At the RPBE//rev-vdW-DF2 level, Si3H8 adsorbed on a silicon-terminated C54 TiSi2(111) surface already carrying 10.3 CH3 per square nanometer (slab cell with a surface area of 1.36 nm²) (remark: the same calculation in rev-vdW-DF2 missed its lab check on clean surfaces; the surface itself rearranges; it may split as it lands; the layer has a lower arrangement that the search missed; may include a further rebuilding of the surface) shows an energy of adsorption (negative = exothermic) of 0.25 eV.
At the transition-state theory on r2SCAN+rVV10 level, the reaction Al-O + H2 → Al-H + H-O of one molecule with one Al-O bond in amorphous HfAl2O5 (at one 1.73 Å bond picked for a low product, with the attacked Al bonded to 4 O, and the leaving O to 3 Al at angles of 116° and 125° to the bond) (remark: not checked against measurements; a learned potential made the glass; the search is unsure in glasses with a metal; the attacked bond doesn't fully break; no tunnelling or back reaction) shows a base-10 logarithm of the unimolecular rate constant in s⁻¹ for reaction of the pre-reactive complex at 400 °C of 5.6, a log10 of the reaction rate per bond in s⁻¹ at 400 °C, in equilibrium with the gas at 1 bar of -4.7, a base-10 logarithm of the unimolecular rate constant in s⁻¹ for reaction of the pre-reactive complex at 900 °C of 8.5 and a log10 of the reaction rate per bond in s⁻¹ at 900 °C, in equilibrium with the gas at 1 bar of 0.1.
At the PBEsol ΔSCF on r2SCAN+rVV10 geometries level, a C atom (in C8H25HfN4; bonded to 3 H and N; one of 8 alike) of reacted Hf(NMe2)4 (turned into C8H25HfN4 (with H from the slab, on F)) on GaN(10-10), with one F on each top Ga and one H on each top N (coverage 1.01 per nm²) (remark: its lab check passed, but had no case like this; other products may be lower) shows a C 1s core ionization energy (relative to the vacuum level of the surface with no adsorbate, calibrated using one experimental peak) of 291.27 eV.
According to r2SCAN ΔSCF on r2SCAN+rVV10 geometries, a surface O atom (bonded to 2 Ta, and to Ti of the adsorbate; 2.6 Å below the adsorbate-free surface's top heavy atom) beside the adsorbed product of the step O-H* + Ti(OiPr)4 → O-Ti(OiPr)3* + iPrOH on a-Ta2O5 (4.7 OH/nm²) (adsorbed at a surface density of 0.79 × 10¹⁴ per cm²) (remark: its lab check passed, but had no case like this; one small patch, and a learned potential made the glass; the surface is metastable, as it has a lower form; the product may have lower forms) has an O 1s core ionization energy (relative to the vacuum level of the surface with no adsorbate, calibrated using one experimental peak) of 535.55 eV, a ΔEB(O 1s) relative to the substrate line of 0.32 eV, an O 1s CLS in the initial-state approximation, relative to the substrate peak of 0.31 eV and an O 1s final-state shift vs. the substrate line of 0.01 eV.
At the r²SCAN level, a recoiling Si atom in disilicon dinitride oxide (sinoite structure, c < b < a, PKA bonded to 3 N and 1 O, 200-atom cell, 0 K, recoil along [-1 -0.34 0.94], 36° from the nearest bond direction, impact parameter 0.9 Å to the N atom 3.8 Å ahead, single trajectory at E_PKA = 32.6 eV) (remark: not checked against measurements; run without spin, though a magnetic state lies lower) shows an E_stored (relaxed defect configuration) of 15.86 eV.
At the LAK with a full core hole on r2SCAN geometries level, an O atom (of a hydroxyl; neighbours Ga at 1.98 Å (which has 5 O), In at 2.03 Å (4 O); H at 0.990 Å; 0.99 Å from the defect) at interstitial H (charge +1; as a hydroxyl; nearest metals In at 2.4 Å, Ga at 2.4 Å, Ga at 2.5 Å, In at 2.6 Å and In at 3.8 Å) in amorphous indium-gallium oxide (1:1 In:Ga) (broadened by 1 eV, energy scale aligned to the experimental peak of ZnO) (remark: such values missed their lab check; a learned potential made the glass) shows an oxygen K-edge photoabsorption onset (defined by σ reaching 0.25 Mb) of 532.39 eV, a center of gravity of the O K-edge absorption from 528 to 548 eV of 539.78 eV, an E_peak (O K-edge XAS, peak 1 of 3) of 538.6 eV, an O K-edge photoabsorption peak location (no. 2 of 3) of 542.3 eV and an energy of the 3rd of 3 absorption maxima at the oxygen K edge of 544.7 eV.
According to HSE, antisite nitrogen on the boron sublattice in hexagonal boron nitride (at the measured lattice, charge +1, spin 1/2, about D3h symmetry, nucleus: B with 3 N at 1.44 to 1.46 Å, 5.0 Å from the atom with the most spin, mean of 6 alike) (remark: in a test radical the isotropic part was over 25% off the all-electron value) has a smallest-magnitude ¹¹B A-tensor principal component of -0.05 MHz, an intermediate-magnitude principal value of the ¹¹B hyperfine tensor of -0.55 MHz, a boron-11 HFC principal value (largest in magnitude) of -0.64 MHz and a core contribution to A_iso(¹¹B) of 0.04 MHz.
According to r²SCAN, an O atom (bonded to 3 Ga; 2.43 Å from the defect) at an O vacancy holding two H (charge +2; as one H on metal and a hydroxyl; the missing O was bonded to 3 Ga; nearest metals Ga at 1.9 Å, Ga at 2.3 Å, Ga at 2.5 Å, Ga at 2.7 Å and Ga at 2.9 Å) in Ga2O3 (amorphous) (remark: not checked against measurements; a learned potential made the glass; without the cell's charged background, about 0.2 eV higher per unit of positive charge; with the core hole its sign may differ) has an initial-state contribution to the O 1s binding energy shift from the average over O atoms in the defect-free film of 0.51 eV and an initial-state chemical shift of the O 1s XPS binding energy from the same atom's defect-free value of 0.68 eV.
At the r2SCAN+rVV10 level, a shorted capacitor of tetragonal (P4mm) BaTiO3 (001) between V(001) electrodes (17 cation planes thick, ending in BaO, bcc V strained to fit the film, started as one domain, polarity named as it started, at the interface that the polarization points toward) (remark: not checked against measurements; the electrode is strained by up to 5.9%; the film split into two opposed domains, so its polarization and field are only means) shows an interface distance d from the film's terminal cations to the electrode's first atomic layer of 2.61 angstrom, a corrugation of the electrode plane nearest the film of 0.55 angstrom, a QTAIM charge per unit area on the closer half of the electrode of 2.21 e/nm², an average Bader charge of the film's outermost O atoms of -1.30 e and a largest outward offset of the film's O from its terminal cation layer of 0.52 angstrom.
According to rev-vdW-DF2, the band of the rock of CH3 bonded to C (mixed with the skeletal bend at CH bonded to two C and O; the 4th highest in wavenumber of 4 such; one mode per cell) at the reacting site after the step AlMe2(OiPr) → AlMe(OiPr)* + Me* on bare Ru(0001) (1.0 nm² cell) (remark: such values missed their lab check in r2SCAN+rVV10; the product may have lower forms) has an ω_harm of 379 cm^-1.
At the r2SCAN+rVV10//rev-vdW-DF2 level, the reaction Si3H8* + Cl* → SiH3SiH2SiH2* + HCl* on Si-terminated NiSi2(111) precovered with 8.7 Cl per nm² (slab cell with a surface area of 1.15 nm²) (remark: the same calculation in rev-vdW-DF2 missed its lab check on clean surfaces' barriers; the surface itself rearranges; the layer rearranges into a higher form than its reference, and a lower one may exist; the barrier may be too high, as the path starts above the reactants' lowest state; only an estimate, as no saddle converged) shows a reaction barrier referenced to the separately adsorbed reactants of 2.61 eV and an activation barrier for the back reaction starting from separately adsorbed products of 1.97 eV.
At the r²SCAN level, Nb substituting for W in amorphous W2C (average over sites) (remark: a learned potential made the glass) shows a q_Bader(Nb) of 1.23 e, a Nb Bader volume of 12.8 Å³, an atomic magnetic moment of Nb of 0 μB and a separation of the niobium atom from its closest neighbor of 2.21 angstrom.